ωB97M-V/SMD//B3LYP-D4 with 12 explicit outer waters and a learned potential's vibrations gives the aqueous conversion of [Cu(C5H7NO4)(H2O)]⁻ (T-shaped, singlet, ligand bound by 1 amine N and 1 carboxyl O) to [Cu(C5H7NO4)(H2O)3]⁻ (tetrahedral, singlet, ligand bound by 1 amine N) (balanced by liquid water; ligand, in any protonation state: L-glutamate) (remark: not checked against measurements; unsure by about 10 kJ/mol) a standard Gibbs energy change at 25 °C of 13.0 kJ/mol.